crystal & space group & system & theory & remark & result \\
\hline
CsCl-type AlRu & - & Zr-for-Al substitution (ZrAl), site fraction 1/16 & PBEsol & - & density of states N(E) averaged over approximately EF ± 0.4 eV 0.754 states/eV per atom \\
SnGe3STe2Se & P1 & - & AM05 & doubtful: the gap is so narrow that the bands may be inverted & electron band mass 0.15 m₀ \\
Te2Se & R3m & ultrathin sheet, layer number N = 1 & r2SCAN+D3(BJ) & - & ⟨dNN⟩ 2.886 Å; thickness t measured between outermost atomic centres 3.446 Å; lattice constant a 4.068 Å \\
VGa3 & I4/mmm & (100) surface, 3.7 Å film & PBEsol+DMFT & - & largest local d moment surviving at long times in the paramagnet 2.951 Bohr magnetons; maximum instantaneous local moment of a d shell 3.248 Bohr magnetons \\
ZnAg3Sc2Mg2 & P-4m2 & neutral Sc-site vacancy (VSc), 32-site supercell, all Δμ = 0 relative to the elemental phases & SG4 & doubtful: it includes the strain energy of another functional's geometry & energy of formation 2.34 eV \\
BSeS & P-1 & neutral Se vacancy, 36-atom cell & DD-RSH-CAM & - & calculated largest energy gap near the Fermi level 3.377 eV; calculated HOMO-LUMO gap 3.377 eV \\
TiTa2W5 & I4/mmm & - & r2SCAN & - & lattice constant a 6.385 Å; c-axis lattice parameter 6.399 Å \\
FeMnSc2CGe2 & Cm & (0 1 0) slab, 7.3 Å thick & BLYP & - & E_vac − EF 3.52 eV \\
Hf3Zr4CN6 & P1 & neutral Hf vacancy (site 1 of 3), 28-atom cell, from the pure elements & TPSS & doubtful: it includes the strain energy of another functional's geometry & energy of formation 3.09 eV \\
Ru6V5Mg & Immm & (0 0 1) slab, 18.9 Å thick & r2SCAN+rVV10 & - & density of states N(E) averaged over approximately EF ± 0.2 eV 0.911 states/eV per atom \\
YPd2Al & P63/mmc & neutral Y-on-Al antisite, 32-atom cell & r2SCAN & - & density of states N(E) averaged over approximately EF ± 0.4 eV 0.519 states/eV per atom \\
ScPt2Ag & I4/mmm & Cd substituting for Ag, 1 in 8 & PBEsol & - & ΔE_sub -0.37 eV \\
Al3In3N5As & Cm & - & PET-OMat-S (machine-learned potential) & - & GH 50.89 GPa; isotropic Young's modulus in the Voigt–Reuss–Hill (VRH) scheme 132.2 GPa; highest phonon frequency at q = 0 for the cell used in the calculation 640.1 cm^-1; polycrystalline Poisson's ratio ν (Hill average) 0.299; estimated Vickers hardness (empirical correlation) 7.685 GPa; longitudinal sound speed in the polycrystalline material 5.783 km/s \\
Cu2SiS3 & Cmc21 & - & r2SCAN & - & electron band mass 0.57 m₀ \\
HgCdTeS & Cc & - & PET-OMat-S (machine-learned potential) & - & V/N 31.2 Å³ per atom \\
V6GeSb & Pm-3 & neutral N interstitial (N_i), 32-site supercell, all Δμ = 0 relative to the elemental phases & PBEsol & - & energy of formation -0.27 eV \\
Co2Pd2Ni5 & - & (100) film, about 10 Å thick (on the ordered crystal's own axes), with Pt for the outermost Co & PBEsol & - & ⟨dNN⟩ 2.463 Å; thickness t measured between outermost atomic centres 9.848 Å; substituent–host nearest-neighbor distance in the film 2.481 Å \\
MgCd5Se4Te2 & P3m1 & Bi substituting for Se (site 3 of 4), 1 in 12 & r2SCAN+D4 & - & ΔE_sub 2.78 eV \\
MoRb2O2S2 & C2/c & - & HSE06 & - & calculated largest energy gap near the Fermi level 3.236 eV; calculated HOMO-LUMO gap 3.236 eV \\
Sc4Co2Cu & R-3m & (0001) surface, 14.1 Å film & r2SCAN+rVV10 & - & surface energy σ 1.27 J/m2 \\
Sc4RuInGa2 & R-3m & Zr substituting for Sc (14-fold site), 1 in 16 & r2SCAN & - & density of states N(E) averaged over approximately EF ± 0.4 eV 0.434 states/eV per atom \\
Ti2Gd2O7 & Fd-3m & P-for-O substitution (PO) (next to 4 Gd), site fraction 1/28 & mBEEF & doubtful: it includes the strain energy of another functional's geometry & ΔE_sub 9.42 eV \\
Hf3ZrRh2 & P4mm & V substituting for Hf (next to 5 Hf, 4 Rh and 4 Zr), 1 in 12 & r2SCAN & - & lattice constant a 3.242 Å; c-axis lattice parameter 10.52 Å; mean dopant–neighbour distance over the 13 closest atoms 3.017 Å; relative change in volume per atom -1.720 % \\
Zn2AuMn & I-4m2 & neutral Zn antisite on the Mn site (ZnMn), 32-site supercell, all Δμ = 0 relative to the elemental phases & PET-OMat-S (machine-learned potential) & - & energy of formation -0.10 eV \\
MgHN & Ama2 & (1 1 0) slab, 3.5 Å thick & mBEEF & - & E_vac − E_VBM 4.89 eV \\
GaTi3C & C2/m & (1 1 0) slab, 5.9 Å thick & r2SCAN & - & ⟨dNN⟩ 2.111 Å; geometric slab thickness excluding atomic radii 5.060 Å; minimum interatomic distance 1.963 Å \\
NiPt5Fe4 & P4/mmm & - & r2SCAN & - & shear sound speed (polycrystalline) 2.429 km/s; Debye characteristic temperature from elastic data 337.9 K \\
Cd3PbSe2Te2 & Amm2 & (0 1 0) slab, 15.1 Å thick & HSE06 & - & ⟨dNN⟩ 2.728 Å; geometric slab thickness excluding atomic radii 14.55 Å; minimum interatomic distance 2.607 Å \\
KIBr2 & R-3m & Se-for-Br substitution (SeBr), site fraction 1/14 & r2SCAN+rVV10 & - & net spin magnetisation per cell 1 Bohr magnetons; maximum spin magnetic moment on a single atom 0.356 Bohr magnetons \\
Al2Ga4N3P3 & P2 & Si-for-Al substitution (SiAl) (site 1 of 2), site fraction 1/8 & WC & doubtful: it includes the strain energy of another functional's geometry & ΔE_sub 0.70 eV \\
GaZnCuIr & I-4m2 & (1 0 0) slab, 7.6 Å thick & HSE12 & - & calculated band-gap energy 0.00 eV \\
BaVNiAs2 & I-4m2 & (100) surface, 4.0 Å film & r2SCAN & - & E_vac − E_VBM 4.28 eV \\